r2SCAN-D4//PBE0-D3(BJ) predicts that the gas-phase reaction CH2CHNH2 → CH2CNH + H2 (remark: not checked against measurements) has a reaction enthalpy at 298 K of 125.1 kJ/mol. harmonic transition-state theory on optB88-vdW//rev-vdW-DF2 predicts that the surface reaction CH3C(CH3)N_ads → CH3C(CH2)N_ads + H_ads on single-crystal Mo(321) (remark: the same calculation in rev-vdW-DF2 missed its lab check on barriers) has a 200 °C forward rate constant, log10(k/s⁻¹) of 10.8, a 300 °C forward rate constant, log10(k/s⁻¹) of 11.1, a 400 °C forward rate constant, log10(k/s⁻¹) of 11.3 and a log10(k_rev/s⁻¹) at 300 °C, per site at unit coverages of 4.3. CCSD(T)//PBE0-D3(BJ) gives the gas-phase reaction GaEt3(PMe3) → GaEt3 + PMe3 a BDE at 298 K of 80.4 kJ/mol. RPBE-D3//r2SCAN+rVV10 predicts that trisilylamine adsorbed on fluorinated monoclinic HfO2(001), with 7.6 bridging F per nm² (coverage 0.95 per nm², reacted: split into Si2NH6 (on Hf) and SiH3 (on O), 1 Si-N bond opened) (remark: not checked against measurements; one of several forms of this termination; the surface is metastable, as it has a lower form; other products may be lower) has an adsorption energy of the reacted state relative to the gas-phase molecule (negative if exothermic) of -0.71 eV. PBEsol on r2SCAN geometries gives the I2 stacking fault on (0001) in a random wurtzite Ga0.917In0.083N alloy (no segregation) (remark: the same calculation in r2SCAN missed its lab check) an excess energy of the fault per unit area of 43.0 mJ/m². r2SCAN + dilute-defect thermodynamics gives Al5W (space group P6322) (W excess of 0.2 at.%) (remark: this method missed its lab check on diffusion in compounds) an effective activation energy of Al vacancy diffusion along the c axis at 300 °C (formation + migration) of 2.03 eV, an effective activation energy for diffusion along c via the Al antisite-vacancy pair at 300 °C (formation + migration) of 11.23 eV and an E_a,eff for Al_i-mediated diffusion along [001] at 300 °C (formation + migration) of 5.23 eV. r2SCAN+rVV10 predicts that tetrakis(dimethylamido)molybdenum adsorbed on a full inhibitor layer of bis(dimethylamino)dimethylsilane (bound by SiMe2(NMe2)2 → SiC4H12N* + C2H6N*; 1.3 per nm²) on W(110) (clean surface) (1.48 nm² surface unit cell) (remark: not checked against measurements) has a molecular ΔE_ads (negative for binding) of -0.67 eV. rev-vdW-DF2 predicts that an ordered monolayer of the aminosilane C12H29NSi (O-H* + R-SiMe2(NMe2) → O-SiMe2R* + HNMe2, R = octyl) on hydroxylated α-Al2O3(0001), with 15.3 bridging OH per nm² (2.56 molecules per nm², 2 per cell) (remark: not checked against measurements) has an energy of reaction per attached molecule starting from the unfunctionalised substrate and the gas (negative if downhill) of -0.77 eV and an area-normalised energy of reaction between the uncoated substrate and the vapour (negative when exothermic) of -2.0 eV/nm². harmonic transition-state theory on rev-vdW-DF2 predicts that the reaction CHC* → CH* + C* on Si-terminated CoSi2(111) (remark: this method missed its lab check on barriers) has a 200 °C forward rate constant, log10(k/s⁻¹) of -6.4, a 300 °C forward rate constant, log10(k/s⁻¹) of -3.1 and a 400 °C forward rate constant, log10(k/s⁻¹) of -0.7. ωB97M-V/SMD//B3LYP-D4 predicts that silicon–bromine bond cleavage by HF in aqueous media on a halogen-etched silicon surface modeled as a SiH2(SiH3)–Br cluster (3 extra explicit H2O, [etchant] = 1 M, associative pathway) (remark: this method missed its lab check; no saddle was found, so a constrained structure stands in for it) has a relative free energy of TS2 at 25 °C (Si-Br cleavage, separated reactants taken as zero) of 28.7 kJ/mol. PW6B95-D3(BJ)//ωB97X-D3(BJ) predicts that gas-phase ligand exchange between Ti(CH3)Cl3 and Si2H6 to form TiHCl3 and CH3SiH2SiH3 (remark: not checked against measurements) has an enthalpy of reaction at 298 K of 23.1 kJ/mol. PBEsol + a Boltzmann size-effect model predicts that tetragonal C2Y (space group I4/mmm) (orientation-averaged, single crystal, diffuse surface scattering (p = 0)) (remark: not checked against measurements; its bulk resistivity comes from a calculation that missed its lab check) has an electrical resistivity at T = 295 K for a square cross-section interconnect line with 5 nm width of 33.2 micro-ohm cm, an electrical resistivity at T = 295 K for a square cross-section interconnect line with 10 nm width of 22.9 micro-ohm cm, an electrical resistivity at T = 295 K for a square cross-section interconnect line with 20 nm width of 17.7 micro-ohm cm and an electrical resistivity at T = 295 K for a square cross-section interconnect line with 50 nm width of 14.8 micro-ohm cm. RPBE + transition-state theory with r2SCAN vibrations predicts that the TiSi2(001) surface Ti vacancy (C49, Si/Ti-terminated) (unreconstructed) (remark: the same calculation in r2SCAN missed its lab check on pure metals' adatoms; a lower path may exist; a lower form of the defect may exist; may not be converged with the cell's size; uses lower magnetic states in which it wasn't relaxed; this ideal face wouldn't be stable in equilibrium) has a base-10 logarithm of the surface mass-transport coefficient δD in cm³ s⁻¹ in the [100] direction at 100 °C, stoichiometric material of -44.8, a base-10 logarithm of the surface mass-transport coefficient δD in cm³ s⁻¹ in the [100] direction at 300 °C, stoichiometric material of -31.9 and a base-10 logarithm of the surface mass-transport coefficient δD in cm³ s⁻¹ in the [100] direction at 400 °C, stoichiometric material of -28.3. transition-state theory on r2SCAN+rVV10 with PBEsol's prefactor gives a single Cu adatom on Cu(100) with Mo in a quarter of its top layer (remark: not checked against measurements; the added element's arrangement is assumed; the prefactor is assumed, and may be tenfold off) an exchange frequency per pathway with a surface atom at 25 °C of 0.0074 s⁻¹, an exchange frequency per pathway with a surface atom at 100 °C of 6.7 s⁻¹, an exchange frequency per pathway with a surface atom at 250 °C of 16000 s⁻¹ and an exchange frequency per pathway with a surface atom at 400 °C of 1.2e+06 s⁻¹. harmonic transition-state theory on r2SCAN+rVV10//rev-vdW-DF2 gives the reaction CHC* + O* → C2* + OH* on Ru(10-11) (remark: the same calculation in rev-vdW-DF2 missed its lab check on barriers) a log10 of the site-normalized forward rate constant in s⁻¹ at unit coverages, 200 °C of -3.7, a log10 of the site-normalized forward rate constant in s⁻¹ at unit coverages, 300 °C of -0.8, a log10 of the site-normalized forward rate constant in s⁻¹ at unit coverages, 400 °C of 1.3 and a log10(k_rev/s⁻¹) at 300 °C, per site at unit coverages of 6.9. r²SCAN predicts that an In atom (bonded to 5 O; 3.86 Å from the defect) at an O vacancy (charge 0; the missing O was bonded to 1 In and 2 Ga; nearest metals Ga at 1.6 Å, Ga at 1.8 Å, In at 2.2 Å, Ga at 3.2 Å and Ga at 3.5 Å) in amorphous In-Ga oxide (In:Ga = 1:2) (remark: such values missed their lab check, which had only other elements; a learned potential made the glass) has a QCC C_Q for In-115 of -250 MHz and a η (EFG) of 0.64. PBEsol ΔSCF on r2SCAN geometries predicts that Cl on O's site next to a vacancy of O in monoclinic ZrO2 (space group P21/c) (charge +3, on the O site with 3 Zr at 2.05 to 2.16 Å, atom: Zr with 5 O at 2.00 to 2.18 Å and 1 Cl at 2.51 Å, 2.4 Å from the defect) (remark: such values missed their lab check, which had only other elements) has a Zr 3d binding energy shift with respect to the pristine bulk of 0.68 eV. RPBE//rev-vdW-DF2 gives Ru(chd) adsorbed on Ru/Si-terminated CsCl-type RuSi(110) (chd: 1,3-cyclohexadiene) (remark: the same calculation in rev-vdW-DF2 missed its lab check) a formation energy E_f with respect to solid ruthenium and gaseous CH4 and H2 of 7.37 eV. HSE06 (relaxed in HSE06) gives nitrogen incorporated in place of oxygen in an amorphous In-Zn-O network (In-to-Zn ratio of 1 to 5) (at an O site with original bond lengths of 1.96, 1.98 and 2.00 Å (Zn–O) and 2.23 Å (In–O)) (remark: a learned potential made the glass; not checked against measurements, and a related check on crystals missed; one site in one model) a U_eff of 0.34 eV. CCSD(T)//ωB97X-D3(BJ) gives dissociative electron attachment to gas-phase CF3OCF=CF2 giving F⁻ + CF3OCFCF (parent molecule: perfluoro(methyl vinyl ether)) (remark: not checked against measurements) a thermochemical threshold E_th(0 K) of 2.10 eV. r²SCAN gives an O atom (bonded to 1 In, 1 Ga and 2 Zn; 2.64 Å from the defect) at interstitial H (charge -1; as H on metal; nearest metals Zn at 1.6 Å, Zn at 1.9 Å, Zn at 2.6 Å, Ga at 2.8 Å and Zn at 3.2 Å) in amorphous In-Ga-Zn oxide (In:Ga:Zn = 1:1:2) (remark: not checked against measurements; a learned potential made the glass; usually not the lowest form at this charge; without the cell's charged background, about 0.2 eV higher per unit of positive charge; with the core hole its sign may differ) an O 1s XPS binding energy shift (initial-state approximation) referenced to the mean of all O sites in the defect-free film of -0.16 eV and an O 1s BE shift (initial state only, same atom, defective minus pristine) of -0.03 eV. r²SCAN gives FeB-type SiZr (structure optimized with r2SCAN, axes chosen so that a > c > b) an average Fermi velocity of 5.18 ×10⁵ m/s. HSE06 on r2SCAN+rVV10 geometries gives non-polar orthorhombic (Pbcn) Hf0.75Zr0.25O2 with uncompensated vacancies on 1.56% of the O sites (zero stress, one Hf24Zr8O63 special quasirandom structure (SQS)) (remark: not checked against measurements) a calculated band gap E_g (counting any defect levels) of 2.41 eV. r2SCAN+rVV10 gives MoO2Cl2 adsorbed on a full inhibitor layer of aniline (bound by aniline → C6H6N* + H*; 1.4 per nm²) on SiO2 (amorphous, dried, strained exposed Si, 1.4 free OH/nm²) (1.45 nm² surface unit cell) (remark: one patch of a glass that a learned potential made; the slab has a lower form) a nearest-neighbor distance from the molecule's O to inhibitor H of 2.27 angstrom, a d(O_ads–H_surf), shortest of 1.84 angstrom, a d(Mo_ads–O_surf), shortest of 2.33 angstrom, a precursor Mo height relative to the top of the undisturbed layer (highest heavy atom) of -0.3 angstrom and a net Bader charge of the adsorbed molecule of -0.10 e.